{"formula": "gaseous Ca(OH)2", "case": "name: dihydroxocalcium", "xc": "PBE0-D3(BJ)//ωB97X-D3(BJ)", "remark": "not checked against measurements", "ionisation energy (vertical) [eV]": 9.19, "IE_ad [eV]": 8.65, "adiabatic electron affinity EA_ad [eV]": 0.42, "vertical detachment energy of the anion [eV]": 0.56}
{"formula": "gaseous WH4", "case": "name: tungsten tetrahydride", "xc": "r2SCAN-D4//ωB97X-D3(BJ)", "remark": "not checked against measurements", "ionisation energy (vertical) [eV]": 9.02, "IE_ad [eV]": 9.01, "vertical EA [eV]": 0.56, "adiabatic electron affinity EA_ad [eV]": 0.88, "vertical detachment energy of the anion [eV]": 1.31}